r2SCAN on r2SCAN+rVV10 geometries gives 2H-MoS2 (P63/mmc) with P on 1.56% of the S sites (5.8×10²⁰ cm⁻³) (bulk layered crystal, periodic array of neutral dopants, at the undoped r2SCAN+rVV10 lattice, no spin-orbit coupling) (remark: the same calculation in HSE06 missed its lab check) a theoretical host band gap change from the same number of free holes alone (jellium countercharge, no dopant atoms) of 0.007 eV, an optical mass of the pristine host at the same hole density with compensating jellium of 0.848 m_0 and an unscreened plasma frequency ħω_p (undoped host, same hole density, compensating jellium) of 0.968 eV.
RPBE ΔSCF on r2SCAN+rVV10 geometries gives a C atom (bonded to O and Mo, and to 3 Ta of the surface; one of 4 alike) of intact adsorbed Mo(CO)6 on bare Ta(110) surface (adsorbate coverage of 0.81 per nm²) (remark: not checked against measurements) a C 1s core-level shift (work function of the adsorbate-free surface added) with respect to C bound to O and Mo in gaseous molybdenum hexacarbonyl of -4.13 eV.
HSE06 predicts that Ga-site W near the a-Al2O3/a-InGaZnO4 interface (d = 0.6 Å from interface 2 into a-InGaZnO4, local coordination 5 × O) (remark: one site in one model; this method missed its lab check) has a one third of the trace of the 183W hyperfine tensor A, atom with the most spin, charge state 0 of 144.3 MHz.
HISS predicts that O vacancy near the amorphous HfO2/amorphous Al2O3 interface (d = 1.9 Å from interface 1 into a-Al2O3, local coordination 3 × Al) (remark: one site in one model; not converged with the cell's size; a lower structure may be missing; the same calculation in HSE06 missed its lab check) has a spacing of the (q/q−1) and (q+1/q) charge transition levels, U_eff = ε(q/q−1) − ε(q+1/q), at q = +1 of -0.81 eV.